Within r2SCAN+rVV10, CsRbHfCl$_4$Br$_2$ in I$\bar{4}$m2, #119 (remark: doubtful: the cell and its end members may not have kept one structure) is found to have an alloy formation enthalpy from the I4/mmm parent compounds Rb$_2$HfCl$_4$Br$_2$ and Cs$_2$HfCl$_4$Br$_2$ of 2.288 meV atom⁻¹.